aluminum-substituted HfO2 in the polar oIII phase (Pca2_1, 12.5 cat.% dopant aggregated on neighboring cation sites, compensated by V_O on 3.12% of the O sublattice), 0 GPa, relaxed Hf28Al4O62 supercell, single domain, 1-axis on the long axis, 3-axis on the polarization vector as defined from cubic fluorite | r²SCAN+rVV10 | clamped-ion piezoelectric constant e33: 0.52 C/m² | ion-relaxation contribution to e33: -2.02 C/m² | unrelaxed-ion elastic constant C33: 446 GPa
Al,Ta-codoped polar orthorhombic Hf0.5Zr0.5O2 (Pca2₁) with 12.5% Al and 12.5% Ta on the cation sites, stress-free, Hf12Zr12Al4Ta4O64 SQS supercell, one configuration | HSE06 on r²SCAN+rVV10 geometries (remark: not checked against measurements) | computed energy band gap (counting any defect levels): 5.24 eV